Calculated properties

With r2SCAN+SOC, we obtain for Al₂Rh₄FeCd in P4/mmm a net spin moment of 0.57 μB/atom.

With HSE12s, we obtain for NiCo₃Mn₄ in I4/mmm a net spin moment of 2.57 μB/atom.

With BLYP, we obtain for Cr4Zn2CAs in P-3m1 a net spin moment of 0.02 μB/atom.

With DFT (r2SCAN), we obtain for Zn₆Fe in Fm3̄m (spins alternating (111) planes) a net spin moment of 0.00 μB/atom.

With DFT-PBEsol, we obtain for BiMnO₄ in I4₁/amd (spins up-down-up-down) a net spin moment of 0.00 μB/atom.

Calculations on LaCr2Si2 in I4/mmm (+1.6% uniaxial strain along [110], other dimensions held) with BEEF-vdW yield a net spin moment of 0.00 μB/atom.

With PBEsol+SOC, we obtain for GaFeU in P6̄2m a net spin moment of 0.12 μB/atom.

With DFT (LDA), we obtain for Mn2FeCoNi2 in P3m1 a net spin moment of 1.92 μB/atom.

With DFT (r2SCAN), we obtain for Ir₄VSc₃ in R3̄m a net spin moment of 0.26 μB/atom.

Calculations on CsCl-type CoTi with EV93 yield a net spin moment of 0.43 μB/atom.

With DFT-PBEsol, we obtain for CrCoSc₂O₆ in R3̄ a net spin moment of 0.30 μB/atom.

With optB86b-vdW, we obtain for CrHf₅N₆ in C2/m (remark: not the ground state) a net spin moment of 0.00 μB/atom.